DFT results

monoclinic HfO2 in P21/c, Zr_Hf–v_O complex, 4-fold Hf-coordinated O site, mean distance 2.20 Å, total magnetic moment 1 μB for q = -1 and 0 μB for q = -2 / HISS (remark: the spin is unsure; such values missed their lab check) / reorganisation energy λ for q = -1, starting at the q = -2 equilibrium geometry: 0.76 eV / Huang–Rhys S of the final charge state -1 after a vertical transition at the geometry of charge state -2: 20 / effective vibrational energy ħΩ of the charge -1 state along the -1/-2 configuration coordinate: 30 meV / reorganisation energy λ for q = -2, starting at the q = -1 equilibrium geometry: 0.68 eV / Huang–Rhys S of the final charge state -2 after a vertical transition at the geometry of charge state -1: 17 / effective vibrational energy ħΩ of the charge -2 state along the -1/-2 configuration coordinate: 29 meV